[r2SCAN+rVV10] RbHSe (Pmc21, No. 26): density = 3.75 g/cm³, energy above competing phases = -94 meV/atom, cohesive energy = 2.80 eV/atom
[r2SCAN+rVV10] Zn2In2S5 (R3m, No. 160): density = 4.41 g/cm³, energy above competing phases = 86 meV/atom, cohesive energy = 3.45 eV/atom
[r2SCAN+rVV10] SrLaIn2As3 (P21/m, No. 11): density = 5.64 g/cm³, energy above competing phases = 33 meV/atom, cohesive energy = 4.00 eV/atom
[DFT (PBE)] LiNbB4 (Pmmm): density = 4.46 g/cm³, energy above competing phases = 23 meV/atom, cohesive energy = 6.05 eV/atom, states at Fermi level = 0.25 per eV per atom
[DFT (r2SCAN)] LiYCu2As2 (P-3m1, No. 164), no spin: density = 6.30 g/cm³, cohesive energy = 4.02 eV/atom, states at Fermi level = 0.05 per eV per atom
[DFT (r2SCAN)] RbTlZrCl6 (F-43m, No. 216): density = 3.79 g/cm³, energy above competing phases = 3 meV/atom, cohesive energy = 3.84 eV/atom
[DFT (r2SCAN)] RbVMoO6 (Cc, No. 9): density = 4.19 g/cm³, energy above competing phases = 12 meV/atom, cohesive energy = 5.46 eV/atom
[DFT (r2SCAN)] Cd2PI (Pna21, No. 33): density = 4.92 g/cm³, energy above competing phases = -18 meV/atom, cohesive energy = 2.10 eV/atom
[DFT (r2SCAN)] Ca2MnZnSb2F2 (P-4m2, No. 115): density = 5.03 g/cm³, energy above competing phases = 19 meV/atom, cohesive energy = 3.92 eV/atom
[DFT (LDA)] Zr2NbAu (P42/mmc, No. 131): density = 10.49 g/cm³, states at Fermi level = 0.59 per eV per atom
[DFT (r2SCAN)] Tl3Sb (Fm-3m, No. 225): density = 9.94 g/cm³, cohesive energy = 2.19 eV/atom, states at Fermi level = 0.415 per eV per atom
[DFT (r2SCAN)] LiTaMoO6 (R3, No. 146): density = 6.06 g/cm³, energy above competing phases = 41 meV/atom, cohesive energy = 6.11 eV/atom
[DFT (r2SCAN)] Ba2UO4Se2 (C2/m, No. 12): density = 6.42 g/cm³, energy above competing phases = 131 meV/atom, cohesive energy = 5.59 eV/atom, states at Fermi level = 0.62 per eV per atom
[r2SCAN+rVV10] In2Te3 (R-3c, No. 167): density = 6.31 g/cm³, cohesive energy = 2.90 eV/atom, states at Fermi level = 0.035 per eV per atom; vs expt.: In2Te3 (F-43m): density = 5.798 g/cm³ (X-ray), cohesive energy = 2.72 eV per atom (heats of formation)
[DFT (r2SCAN)] FeIrB4 (Pmm2): density = 9.43 g/cm³, energy above competing phases = 59 meV/atom, cohesive energy = 6.21 eV/atom, states at Fermi level = 0.35 per eV per atom
[DFT (r2SCAN)] CaYPt2 (Fm-3m, No. 225): density = 10.36 g/cm³, energy above competing phases = 43 meV/atom, cohesive energy = 5.52 eV/atom, states at Fermi level = 0.42 per eV per atom
[DFT (r2SCAN)] LiMn2Ni2P12 (P21/m, No. 11): density = 4.21 g/cm³, cohesive energy = 3.79 eV/atom, states at Fermi level = 0.118 per eV per atom
[vdW-DF-cx] HgZnI4 (I-4, No. 82): density = 5.67 g/cm³, energy above competing phases = -2 meV/atom
[DFT (r2SCAN)] LiSn (P213): density = 4.94 g/cm³, cohesive energy = 2.65 eV/atom, states at Fermi level = 0.365 per eV per atom
[DFT (r2SCAN)] KLaPdO3 (C2/m, No. 12): density = 5.74 g/cm³, energy above competing phases = -15 meV/atom, cohesive energy = 5.08 eV/atom
[DFT (r2SCAN)] MoSi2-type Au2Al (I4/mmm): density = 14.23 g/cm³, energy above competing phases = 14 meV/atom, cohesive energy = 3.79 eV/atom, states at Fermi level = 0.22 per eV per atom
[DFT (r2SCAN)] KInSiTe4 (I-4, No. 82): density = 4.34 g/cm³, energy above competing phases = 17 meV/atom, cohesive energy = 2.97 eV/atom
[DFT (r2SCAN)] KYNi3As3O (P4/nmm, No. 129): density = 5.59 g/cm³, energy above competing phases = 18 meV/atom, cohesive energy = 4.52 eV/atom, states at Fermi level = 0.46 per eV per atom
[r2SCAN+rVV10] Cs2SiI4 (Fmm2, No. 42): density = 4.20 g/cm³, cohesive energy = 2.81 eV/atom
[vdW-DF-cx] cubic antiperovskite K3OBr: density = 2.54 g/cm³, energy above competing phases = -2 meV/atom
[r2SCAN+D3] alpha-BiB3O6 (C2): density = 5.10 g/cm³, energy above competing phases = 28 meV/atom; vs expt.: density = 4.896 g/cm³
[r2SCAN+rVV10] KAgI2 (C2/c): density = 4.39 g/cm³, energy above competing phases = 33 meV/atom, cohesive energy = 2.70 eV/atom
[r2SCAN+rVV10] PtP2H2 (Pbca, No. 61): density = 6.44 g/cm³, cohesive energy = 3.97 eV/atom
[r2SCAN+U] quadruple perovskite CaCu3Mn4O12 (Im-3): density = 5.72 g/cm³, energy above competing phases = 1 meV/atom
[DFT (r2SCAN)] BaAg2Hg2O4 (P4/nbm, No. 125): density = 8.24 g/cm³, energy above competing phases = -11 meV/atom, cohesive energy = 3.18 eV/atom
[r2SCAN+rVV10] VO(OH)2 (Ima2, No. 46): density = 3.37 g/cm³, energy above competing phases = 7 meV/atom, cohesive energy = 4.89 eV/atom; vs expt.: VO(OH)2 (duttonite, C2/c): density = 3.24 g/cm³
[r2SCAN+rVV10] Hg3AsSe4Br (P63mc): density = 7.22 g/cm³, energy above competing phases = -6 meV/atom, cohesive energy = 2.25 eV/atom